Computed values

When EtI adsorbed on amorphous HfO2 with 6.7 OH per nm² (intact molecule, surface coverage 0.84 nm^-2) is calculated with RPBE-D3//r2SCAN+rVV10 (remark: not checked against measurements; one small patch, and a learned potential made the glass), the ΔE_ads (negative means binding) is -0.81 eV.

When O vacancy near the amorphous HfO2/amorphous InGaZn4O7 interface (2.9 Å into the amorphous InGaZn4O7 from interface 2, total charge 0, reaction: the O vacancy + H2 → 2 H on its cations) is calculated with r2SCAN+rVV10 + transition-state theory with a kT/h prefactor (remark: one path at one site in one model; the reactants have a lower arrangement; not checked against measurements), the log10 k_f (k_f in s⁻¹, ZPE-corrected) at 125 °C is 9.0 and the log10 k_f (k_f in s⁻¹, ZPE-corrected) at 400 °C is 10.9.

We ran RPBE//rev-vdW-DF2 on the surface reaction Al(CH3)2Cl2_ads → Al(CH3)2Cl_ads + Cl_ads on NiAl(110), Al/Ni termination (remark: this method puts whole depositions too far uphill) and found that its surface reaction energy ΔE, each adsorbate in its own cell is 0.25 eV.

We ran RPBE//rev-vdW-DF2 on cyclo[C(CH2CH3)CH2CH2CHCHCH]* → cyclo[C(CH2CH3)CH2CHCHCHCH]* + H* on Ru(10-11) (remark: not checked against measurements) and found that its surface reaction energy ΔE, each adsorbate in its own cell is -0.38 eV.

We ran rev-vdW-DF2 on MoF6/TiN(100), clean surface (intact molecule, surface coverage 0.86 nm^-2) and found that its shortest bond length between an F atom of the adsorbate and an Ti atom of the surface is 2.01 angstrom.

When a Si dangling bond (backed by two N and one O) near the interface of Si4O5N2 on Si(001) (4.1 Å into the amorphous Si4O5N2 from interface 1, total charge 0, reaction: Si-H + HF → Si-F + H2) is calculated with r2SCAN+rVV10 (remark: one path at one site in one model; an end point may not be fully relaxed; more than one step, with one saddle converged; not checked against measurements), the barrier for the forward reaction is 1.06 eV.

We ran B2GP-PLYP-D3(BJ)//ωB97X-D3(BJ) on the reaction NbI(g) → Nb(g) + I(g) (remark: not checked against measurements; includes a large, rough spin-orbit shift) and found that its 0 K bond dissociation energy is 3.36 eV.

We ran HSE on lutetium-doped wurtzite Al0.83Sc0.17N (16.7% of cation sites) (zero pressure, one Al32Sc8Lu8N48 SQS) (remark: the same calculation in r2SCAN+rVV10 missed its lab check) and found that its high-frequency relative permittivity ε_∞ perpendicular to c is 4.77 and its high-frequency dielectric constant parallel to the c axis is 4.95.

We ran optB86b-vdW on a bilayer of MoSSe (S-Mo-Se from the bottom) on MoSe2 midway between AbA BaB and AbA CbC stacking (site letters run upward, cations lowercase and anions uppercase, layers constrained to equal in-plane lattice constants) (remark: not checked against measurements; sensitive to the choice of valence shells) and found that its ΔE_tot w.r.t. AbA BaB stacking is 21.19 meV per unit cell and its vertical separation between the closest atomic planes of neighboring layers is 3.221 angstrom.

When a surface Mo atom (bonded to 10 Mo, and to Cl of the adsorbate; level with the adsorbate-free surface's top heavy atom) beside intact adsorbed HfCl4 on clean (110) surface of molybdenum (areal coverage of 0.89 per square nanometer) is calculated with r2SCAN ΔSCF on r2SCAN+rVV10 geometries (remark: its lab check passed, but had no case like this), the Fermi-referenced Mo 3d5/2 XPS binding energy calibrated to a single measured peak is 227.73 eV, the Mo 3d5/2 binding energy shift relative to the substrate peak is -0.16 eV, the initial-state contribution to the Mo 3d5/2 core-level shift relative to the substrate peak is -0.03 eV and the final-state (screening) contribution to the Mo 3d5/2 binding energy shift from the substrate line is -0.13 eV.

When CH2CH* dissociation to CH2C* + H* at the (111) surface of rhodium is calculated with rev-vdW-DF2, the transition-state C–H bond length for the bond being broken is 1.48 angstrom, the magnitude of the TS imaginary frequency with the slab atoms held fixed is 676 1/cm, the q_Bader(ads) at the TS is -0.25 e and the ZPE correction to E_a,fwd is -0.09 eV.

We ran r²SCAN on wurtzite AlN with Sc on 25% of the cation sites ((0001) film at +2% biaxial strain, one quasi-random Al36Sc12N48 cell, uniform polarization reversal through the layered hexagonal structure) (remark: not checked against measurements) and found that its transition-state energy for polarization switching, relative to the initial polar state is 165.6 meV per formula unit and its energy of the switched state relative to the initial state, with the dopant sites unchanged is 3.6 meV per formula unit.

When gaseous W(C2H5)F5 is calculated with ωB97X-D3(BJ), the electric dipole moment is 2.50 D.

We ran PBE0-D3(BJ)//ωB97X-D3(BJ) on the gas-phase dissociative ionization e⁻ + Bi(vinyl)3 → Bi(vinyl)2⁺ + C2H3 + 2 e⁻ (remark: not checked against measurements) and found that its 0 K thermochemical threshold energy is 9.30 eV.

We ran r²SCAN on the Na(i)–C(Si) center in α-quartz silica in P3_221 (in the q = +1 charge state) (remark: such values missed their lab check) and found that its initial-state ΔBE(Si 2p) vs. defect-free crystal (single atom at r = 3.8 Å from defect center) is 0.94 eV and its initial-state ΔBE(Si 2p) vs. defect-free crystal (single atom at r = 4.2 Å from defect center) is 1.05 eV.

When a pair of neutral Se and Lu atoms in vacuum (lowest potential curve found, separated-atom asymptote set to zero) is calculated with scalar-relativistic PBE0 (remark: not checked against measurements), the interaction energy at a separation of 0.35 Å is 8340.4 eV, the interaction energy at a separation of 0.4 Å is 5645.7 eV, the interaction energy at a separation of 0.45 Å is 3962.0 eV, the interaction energy at a separation of 0.5 Å is 2851.7 eV, the interaction energy at a separation of 0.6 Å is 1517.1 eV and the interaction energy at a separation of 0.7 Å is 834.9 eV.

When gaseous SnOCl2 (name: dichlorooxotin) is calculated with ωB97M-V//ωB97X-D3(BJ), the O 2p character of the vertically ionized orbital is 90 %, the Cl 3p character of the vertically ionized orbital is 5 % and the rms radius of the orbital vacated by ionization without geometry relaxation is 1.2 angstrom.

We ran ωB97M-V/SMD//B3LYP-D4 with 12 explicit outer waters on the proton-coupled electron transfer [VOCl(H2O)4]⁺ + e⁻ + H⁺ → [VCl(OH)(H2O)4]⁺ in water (remark: the method's mean absolute error on like measurements is 0.19 V) and found that its standard-state reduction potential referenced to SHE is 0.79 V.

We ran ωB97X-D3(BJ) on the saddle point for the gas-phase BCl3 + CH3OH → BCl2OCH3 + HCl protonolysis reaction (on the singlet potential energy surface) and found that its absolute frequency of the imaginary mode is 1060 1/cm and its Hirshfeld group charge Q of the atoms originating from the first reactant is -0.20 e.

We ran optB88-vdW//rev-vdW-DF2 on H loss from CH2NH2* to give CH2NH* and H* on the N-terminated (10-11) facet of epsilon-TaN (remark: not checked against measurements) and found that its surface reaction energy ΔE, each adsorbate in its own cell is -1.29 eV.

When wurtzite-structure GaN with an overall cation-site Sc fraction of 41.7% and the dopants placed only in every other basal plane (Ga28Sc20N48 periodic cell, no epitaxial constraint, relaxed lattice, free of domain walls) is calculated with r²SCAN (remark: not checked against measurements), the e33 is 1.36 C/m2, the e31 is -0.38 C/m2, the e15 is -0.28 C/m2 and the thin-film piezoelectric stress constant e31,f (clamped) is -1.06 C/m2.

When a free-standing 0.95 nm thick (111) film of Au in Fm-3m (4 atomic layers) is calculated with PBEsol + non-self-consistent spin-orbit coupling on rescaled r2SCAN geometries, the density of states at the Fermi level is 0.320 states/(eV atom).

We ran ωB97X-D3(BJ) on gaseous CHF2CF2⁻ (singlet, anion of: 1,1,2,2-tetrafluoroethyl radical) and found that its zero-point vibrational energy is 0.832 eV, its lowest harmonic vibrational wavenumber is 108 1/cm and its highest harmonic frequency ω_max is 3002 1/cm.

When the perovskite compound LaYbO3 (Pnma structure fully optimized at 0 GPa, pseudocubic axes chosen so that a ≤ b ≤ c) is calculated with LDA (remark: the same calculation in PBEsol on the r2SCAN+rVV10 structure missed its lab check), the ε_∞ along a is 4.52, the relative permittivity at optical frequencies for E ∥ b is 4.75 and the high-frequency dielectric constant along c is 4.75.